## monoclinic Rh5Pt2 (C2/m)
DFT-r2SCAN results
magnetic moment per atom: 0.00 μB/atom

## ZnSnAsP (I212121)
r²SCAN, Reuss's bound at 300 K results
Reuss bulk modulus K_R at room temperature (r2SCAN): 65.8 GPa

## monoclinic HgTeI (C2/m)
r²SCAN+rVV10 results
static dielectric constant: 16.4

## rhombohedral TlBiO3 (R3c)
DFT-r2SCAN results
calculated band gap E_g: 2.03 eV